According to r2SCAN meta-GGA, the interface between HfRh3 and Ga2AsP(001) has a γ_int of 0.17 J/m^2.
At the r2SCAN meta-GGA level, Ge substituting for Ga at the Pd(001)/GaAs(001) interface (incorporated dose: 0.78x10^14 at/cm2) (remark: the reference site may not be converged; an idealized interface; this method failed its lab check on Si and Ge) shows a bulk-to-interface segregation energy ΔE_seg (GaAs bulk reference) of -1.16 eV.